Computed values

Ta<sub>12</sub>Cr (R-3m, No. 166) was studied in r2SCAN meta-GGA, where its nearest neighbours (Ta–Ta) equals 2.54 Å and its nearest neighbours (Ta–Cr) equals 2.58 Å.

C<sub>8</sub>H<sub>10</sub>Cd<sub>2</sub>N<sub>4</sub>O<sub>10</sub>S (P-1, No. 2) was studied in r2SCAN + SOC, where its valence spin splitting equals 0.00 meV, its valence spin splitting coefficient α equals 0.00 eV Å, its conduction spin splitting equals 0.00 meV and its conduction spin splitting coefficient α equals 0.00 eV Å.

CaMgIr<sub>2</sub>Ga<sub>2</sub> (P-3m1, No. 164) was studied in r2SCAN meta-GGA, where its calculated band gap with spin-orbit coupling equals 0.00 eV.

Mg<sub>2</sub>Ag<sub>2</sub>Ga (C2/m, No. 12) was studied in r2SCAN meta-GGA, where its states at the Fermi level equals 0.28 per eV per atom.

Within r2SCAN meta-GGA, BaAg2In (P63/mmc) is found to have an interband ε2 (0.5 eV) of 57, an interband ε2 (0.75 eV) of 43, an interband ε2 (1 eV) of 23, an interband ε2 (1.25 eV) of 12, an interband ε2 (1.5 eV) of 8.1 and an interband ε2 (2 eV) of 12.

MgRuGe (Pnma, No. 62) was studied in r2SCAN meta-GGA, where its electrons per atom (filled shells, Ru 4d) equals 7.7, its band centre from the Fermi level (filled shells, Ru 4d) equals -2.12 eV, its electrons per atom (filled shells, Ge 4s) equals 1.5, its band centre from the Fermi level (filled shells, Ge 4s) equals -9.21 eV, its electrons per atom (filled shells, Ge 4p) equals 3.2 and its band centre from the Fermi level (filled shells, Ge 4p) equals -3.54 eV.

cubic SrSnO<sub>3</sub> (Pm-3m, No. 221) was studied in r2SCAN meta-GGA, where its electron density of states mass equals 0.23 m_e, its effective density of conduction states at 300 K equals 2.7e+18 per cm³, its distance to the next conduction band equals 3.59 eV, its hole mass equals 1.9 m_e, its hole density of states mass equals 5.4 m_e and its effective density of valence states at 300 K equals 3.2e+20 per cm³.

Within r2SCAN+U shifted to the HSE06 gap, CsCrAs2O7 (P21/c) is found to have a refractive index at 589 nm (at 28° from a) of 1.77, a refractive index at 589 nm (along b) of 1.78 and a refractive index at 589 nm (at 44° from c) of 1.80.

Within r2SCAN meta-GGA, Ba<sub>2</sub>ScF<sub>8</sub> (C2/m, No. 12) is found to have a field gradient Vzz (Ba) of 13.1 ×10²¹ V/m², a field gradient's asymmetry (Ba) of 0.89, a quadrupole coupling size (Ba) of 74.9 MHz, a highest NQR line (Ba) of 42.1 MHz, a field gradient Vzz (Sc) of 10.8 ×10²¹ V/m² and a field gradient's asymmetry (Sc) of 0.25.

Ca<sub>3</sub>Ir<sub>3</sub>Zn (Cmcm, No. 63) was studied in r2SCAN meta-GGA, where its electrons per atom (filled shells, Ir 5d) equals 8.4, its band centre from the Fermi level (filled shells, Ir 5d) equals -2.63 eV, its electrons per atom (filled shells, Zn 3d) equals 10 and its band centre from the Fermi level (filled shells, Zn 3d) equals -7.29 eV.

TaWAl2 (Pm) was studied in r2SCAN meta-GGA (remark: metallic, and in good metals electrons carry most of the heat), where its electronic thermal conductivity by Wiedemann Franz at 300 K (PBEsol) equals 46 W/(m K), its bulk over shear modulus equals 2.16, its longitudinal sound speed equals 5.21 km/s, its transverse sound speed equals 2.79 km/s, its mean sound speed equals 3.11 km/s, its Debye temperature equals 369 K and its minimum lattice thermal conductivity equals 0.95 W/(m K).

Within r2SCAN+U, Sr<sub>3</sub>Y<sub>2</sub>BiCu<sub>3</sub>FeO<sub>12</sub> (Amm2, No. 38) is found to have a calculated band gap with spin-orbit coupling of 0.98 eV.